DFT results

We ran DFT (PBEsol) on vanadium incorporated on the Zn sublattice in Al2ZnO4 spinel (1 in 8) and found that its total magnetization of the cell is 2.926 μB and its max. atomic spin moment ms is 2.126 μB.
When the (101) surface plane of Cu4Ni2Ca (I4/mmm) (11.3 Å film) is calculated with mBEEF (remark: doubtful: it includes the strain energy of another functional's geometry), the E_surf is 1.45 J/m².
We ran r2SCAN meta-GGA on the (11-20) surface of CoAl3 (P-3m1) (8.4 Å film) and found that its density of electronic states g(E) within roughly 0.2 eV on either side of the Fermi level is 0.549 states/eV per atom, its spin polarisation of the electronic states near the Fermi level is -18.25 % and its max. atomic spin moment ms is 1.322 μB.
When the (11-20) surface plane of NiSrH6 (R-3m) (4.7 Å film) is calculated with BEEF-vdW, the ionization energy is 6.09 eV.